Calculated properties

[DFT (PBEsol)] Sr2Ca2SbBiO (space group I4mm, #107): electron band mass = 0.16 m₀
[DFT-LDA] VCrMnSi (space group F-43m, #216), (110) face, 8.0 Å film (remark: doubtful: it includes the strain energy of another functional's geometry): surface energy γ = 3.2 J/m²
[HSE06 hybrid DFT] Zn3In2Ge3N8 (space group Pm, #6), O-on-N substitution (ON) (site 2 of 8), 1 in 16 (remark: doubtful: it includes the strain energy of another functional's geometry): ΔE_sub = -0.7 eV
[DFT (PBEsol)] Sr2Pt3Sn (space group R-3m, #166), neutral vacant Sr site (VSr), 24-atom cell: DOS within ~0.4 eV of EF = 0.444 states/eV per atom
[HSE06 hybrid DFT] Rb2AuCl (space group R-3m, #166), (10-10) face, 6.8 Å film: electron affinity χ = 2.8 eV
[HSE06 hybrid DFT] LaPd4Ga (space group Cmmm, #65), Zn-on-Ga substitution (ZnGa), 1 in 6: DOS within ~0.4 eV of EF = 0.266 states/eV per atom
[r2SCAN meta-GGA] BaPt4Si4 (space group I4/m), (100) surface, 4.2 Å film: work function = 4.5 eV
[HSEsol] MoRh2Zn (space group P4/mmm, #123), (110) face, 7.9 Å film: DOS within ~0.2 eV of EF = 0.411 states/eV per atom
[r2SCAN+SOC] Ti2TaMo2 (space group R-3m), (0001) surface, 4.6 Å film: DOS within ~0.2 eV of EF = 1.001 states/eV per atom
[revPBE0] Sn2GeSi3N8 (space group Cc, #9): V/N = 13 A^3/atom
[HSE06 hybrid DFT] Zr5AlSb3 (space group P63/mcm, #193), Si-on-Al substitution (SiAl), 1 in 4: ΔE_sub = -1.0 eV
[r2SCAN meta-GGA] Mg2ScTaO6 (space group R3, #146), Zr-on-Sc substitution (ZrSc), 1 in 4: total magnetic moment per cell = 1 μ_B, highest spin magnetic moment among all atomic sites = 0.119 μ_B
[r2SCAN meta-GGA] Sr2GeO4 (space group Fddd): V/N = 16 A^3/atom
[r2SCAN meta-GGA] Ta2WN3 (space group P-6m2, #187), (11-20) face, 5.8 Å film: surface energy γ = 2.7 J/m²
[HSE06 hybrid DFT] Sr3SeTe2 (space group Immm, #71): theoretical smallest direct gap = 3.099 eV
[r2SCAN meta-GGA] AuCu5Sn6 (space group R-3, #148), (11-20) face, 7.2 Å film: mean distance to the closest neighbouring atom = 2.554 Å, height difference between the highest and lowest nuclei in the film = 5.627 Å, minimum nearest-neighbour distance = 2.464 Å
[HISS] Ru (space group R-3m): DOS within ~0.2 eV of EF = 0.651 states/eV per atom, ⟨vF⟩ = 6.989 10⁵ m/s
[HSE06 hybrid DFT] YIrBi (space group P-62m, #189), (10-10) face, 19.7 Å film: work function = 3.2 eV
[PET-OMat-S (machine-learned potential)] CsRbH2Cl4 (space group I422): V/N = 30 A^3/atom
[r2SCAN meta-GGA] Co3Ni (space group P63/mmc, #194), W-on-Ni substitution (WNi), 1 in 6: DOS within ~0.4 eV of EF = 0.748 states/eV per atom, spin polarization near the Fermi level = -55.48 %, total magnetic moment per cell = 32.76 μ_B, highest spin magnetic moment among all atomic sites = 1.917 μ_B
[EV93] AuCuIn4 (space group P4/mmm, #123), (101) face, 3.7 Å film (remark: doubtful): work function = 3.3 eV
[r2SCAN meta-GGA] TaNbAs2 (space group Pc, #7): bulk modulus K = 179 GPa
[r2SCAN meta-GGA] MnPt3Sb8 (space group R-3, #148), (0001) face, 3.7 Å film (remark: not the ground state; doubtful): DOS within ~0.2 eV of EF = 0.387 states/eV per atom
[DFT (PBEsol)] Cs2LiYI6 (space group Fm-3m, #225), neutral Y-on-Li antisite defect (YLi), 40-atom cell (remark: doubtful): total magnetic moment per cell = 0.500 μ_B, highest spin magnetic moment among all atomic sites = 0.147 μ_B